Calculations on the band of the Si-O stretch of OH bonded to Si and Sn (one mode per cell) at the reacting site before the step Sn-O-H* + HfCl4 → Sn-O-HfCl3* + HCl (earlier: SnCl4 binds at O-H and loses Cl as HCl, then H2O replaces the grafted group's Cl with OH, releasing HCl (three times)) on α-cristobalite SiO2(101) with 4.9 single silanols per nm² (1.6 nm² cell) with DFT (PBEsol) yield a mean length of the bonds involved in the stretch of 1.684 angstrom.